Simulation summary

crystal & case & theory & remark & result \\
\hline
Ca4Zr3O10 member of the Ruddlesden-Popper homologous series & fully relaxed, space group P21/c & r2SCAN+rVV10 & not checked against measurements; the Ruddlesden-Popper cell can't hold tilts that may lower it & mean bond length of Ca 2.399 Å; shortest bond of Ca 2.249 Å; effective coordination number of Ca 5.7; largest displacement of Ca from its ideal site 0.34 Å; mean bond length of Zr 2.099 Å; shortest bond of Zr 2.064 Å \\
unsupported 7-cation-layer ZrO2 (011) slab cleaved from the monoclinic P21/c phase & zero adsorbate coverage & r2SCAN+rVV10 & not checked against measurements & spacing between cation layers 1 and 2 (counted from the face with the higher vacuum level) 2.043 Å; spacing between cation layers 2 and 3 (counted from the face with the higher vacuum level) 1.570 Å; spacing between cation layers 3 and 4 (counted from the face with the higher vacuum level) 2.159 Å; spacing between cation layers 4 and 5 (counted from the face with the higher vacuum level) 1.515 Å; spacing between cation layers 5 and 6 (counted from the face with the higher vacuum level) 2.271 Å; spacing between cation layers 6 and 7 (counted from the face with the higher vacuum level) 1.289 Å \\
B2 LaAg & r2SCAN-relaxed structure & LAK + Boltzmann transport with a constant mean free path & the same calculation in r2SCAN missed its lab check; the lattice has imaginary phonons at 295 K in one or more functionals & ordinary weak-field Hall coefficient at 295 K (negative if electron-like) 0.941 ×10⁻¹⁰ m³/C \\
a-In–Ga–Zn–O with cation ratio In:Ga:Zn = 10:1:1 & Ga atom (bonded to 4 O; to 5 O without the defect; 2.35 Å from the defect) at an O vacancy holding two H (charge +2; as one H on metal and a hydroxyl; the missing O was bonded to 2 In, 1 Ga and 1 Zn; nearest metals In at 2.1 Å, Zn at 2.2 Å, In at 2.2 Å, Ga at 2.4 Å and Ga at 3.7 Å) & HSE06 on r2SCAN geometries & such values missed their lab check; a learned potential made the glass & quadrupole coupling C_Q of ⁷¹Ga 18.3 MHz \\
decomposition of adsorbed Co(CO)4 to adsorbed Co(CO)3 and adsorbed CO on Co/Si-terminated CoSi(100) & - & rev-vdW-DF2 & this method missed its lab check; it probably has a faster way to split; no saddle was found on the path; a reactant or product has no intact minimum & energy of the proposed path's top relative to the gas-phase reactant -2.81 eV \\
gas-phase ion-pair formation e⁻ + InMe2I → InMeI⁺ + CH3⁻ + e⁻ & - & PBE0-D3(BJ)//ωB97X-D3(BJ) & not checked against measurements & thermochemical threshold energy at 0 K 9.26 eV \\
clean RuAl(110) surface & surface Ru atom (bonded to 6 Al and 4 Ru, and to W of the adsorbate; 0.4 Å below the adsorbate-free surface's top heavy atom) beside intact adsorbed WF6, θ = 1.00 nm⁻² & r2SCAN ΔSCF on r2SCAN+rVV10 geometries & its lab check passed, but had no case like this; partly dissociated, with a bond stretched by over 18%; its calibration, in a metal, may not carry over; at best metastable, as a reacted form is lower & core-level Ru 3d5/2 binding energy (from the Fermi level, calibrated to one measured line) 279.17 eV \\
rhombohedral BaTiO3 & C_{O} center & DD-RSH-CAM & this charge state isn't settled & distance from the C atom to its nearest neighbour, O (charge +6) 1.26 Å; displacement of the C atom from the lattice site (charge +6) 3.07 Å; distance from the C atom to its nearest neighbour, O (charge +4) 1.26 Å; displacement of the C atom from the lattice site (charge +4) 0.85 Å; distance from the C atom to its nearest neighbour, O (charge +1) 1.37 Å; displacement of the C atom from the lattice site (charge +1) 0.29 Å \\
bare (111) face of copper & inhibitor layer of butanethiol (bound by BuSH → C4H9S* + ½ H2), slab cell with a surface area of 1.48 nm² & r2SCAN+rVV10 & this method missed its lab check on layers' densities and losses & reaction energy per added molecule (from 4 to 4.7 per nm²) -1.22 eV; reaction energy per added molecule (from 4.7 to 5.4 per nm²) -1.31 eV; reaction energy per added molecule (from 5.4 to 6.1 per nm²) -1.77 eV; reaction energy per added molecule (from 6.1 to 6.7 per nm²) 1.35 eV \\
gas-phase reaction SbEt → Sb + Et & - & a collision-limit estimate on PBE0-D3(BJ) & not checked against measurements & log10 of an upper bound on the high-pressure rate constant in s⁻¹ (200 °C) -4.4; log10 of an upper bound on the high-pressure rate constant in s⁻¹ (300 °C) -0.8; log10 of an upper bound on the high-pressure rate constant in s⁻¹ (400 °C) 1.8 \\
TS2 for Si–O bond cleavage in Si(OH)3-OSi(OH)3 (SiO2 cluster model) by aqueous OH⁻ & 3 further explicit waters, etchant at 1 mol/L, associative path; at this point: Si-O breaks & ωB97M-V/SMD//B3LYP-D4 & - & Si-O Wiberg bond order (bond to the leaving group) 0.25; intrinsic atomic orbital charge on the central Si 1.89 e; intrinsic atomic orbital charge on the leaving O -1.05 e \\
formation of Hhfac* and NH2* from hfac* and NH3* on Ir(211) & Hhfac: hexafluoroacetylacetone (enol), hfac: hexafluoroacetylacetonate & harmonic transition-state theory on RPBE//rev-vdW-DF2 & - & log10 of the backward rate constant in s⁻¹ (300 °C, per site at unit coverages) 3.7 \\
layer of adsorbed CH3C(NCH3)2 on the Al/Ni-terminated NiAl(110) slab & 0.94 nm² cell, Me-amd: N,N'-dimethylacetamidinate & RPBE//rev-vdW-DF2 & not checked against measurements & mean formation energy per adsorbate (1.1 per nm², against CH4(g), NH3(g) and H2(g)) 5.06 eV; mean formation energy per adsorbate (2.1 per nm², against CH4(g), NH3(g) and H2(g)) 5.21 eV; mean formation energy per adsorbate (3.2 per nm², against CH4(g), NH3(g) and H2(g)) 5.69 eV; mean formation energy per adsorbate (4.3 per nm², against CH4(g), NH3(g) and H2(g)) 6.56 eV \\
gaseous GaCl(OH2) & name: aquachlorogallium & B2GP-PLYP-D3(BJ)//ωB97X-D3(BJ) & not checked against measurements & vertical ionization energy 9.31 eV; adiabatic ionization energy 8.57 eV; adiabatic electron affinity (the anion is in loosely held pieces) 0.29 eV; anion vertical detachment energy (the anion is in loosely held pieces) 0.73 eV \\
[NbO(C2O4)(OH)2(H2O)]⁻(aq) & distorted octahedral, singlet, ligand bound by 2 carboxyl O; ligand, in any protonation state: oxalate & ωB97M-V/SMD//B3LYP-D4 with no outer waters & - & lowest Wiberg bond order from Nb to the ligand's carboxyl O 0.42; highest Wiberg bond order from Nb to the ligand's carboxyl O 0.43; Wiberg bond order from Nb to oxo 1.84; lowest Wiberg bond order from Nb to hydroxide 0.83; highest Wiberg bond order from Nb to hydroxide 0.84; Wiberg bond order from Nb to water 0.16 \\
a-GaZnO (Ga:Zn = 2:1) & O atom (bonded to 2 Ga and 1 Zn; 3.87 Å from the defect) at an O vacancy holding one H (charge -1; as H on metal; the missing O was bonded to 3 Ga; nearest metals Ga at 1.4 Å, Ga at 1.6 Å, Ga at 2.2 Å, Ga at 3.4 Å and Zn at 3.4 Å) & HSE06 on r2SCAN geometries & such values missed their lab check; a learned potential made the glass; metals trap two of the electrons, and in HSE06 such forms are almost never as stable as charge +1 & quadrupole coupling C_Q of ¹⁷O 5.28 MHz \\